[r²SCAN] L12 YAl3: colour CIELAB (L*) = 83, colour CIELAB (a*) = -2, colour CIELAB (b*) = -4, colour CIELAB (C*) = 4
[r²SCAN] Y2RhIrGa [Imm2]: colour CIELAB (L*) = 72, colour CIELAB (a*) = 6, colour CIELAB (b*) = -1, colour CIELAB (C*) = 7